First-principles data

With SevenNet-l3i5 (machine-learned potential), we obtain for Zr6FeZn5 (Immm, #71) a volume of 18 Å³/atom.
With r2SCAN, we obtain for Sc5SbTe4 (Immm, #71) a volume of 25 Å³/atom.